Formula, Space group, Theory, Remark, E_form [eV per atom]
Y4MgAg, P4/mmm, LDA, -, -0.12
Ti2CoRuPt2Al2, C222, PET-OMat-S (machine-learned potential), doubtful: it relaxed to a cell whose proportions differ from the given one's by over 8%, -0.83
MgZn5S3Te3, P3m1, vdW-DF3-opt1, -, -0.63
MgIn2Cl4, C2/m, HSE, doubtful: it includes the strain energy of another functional's geometry, -1.34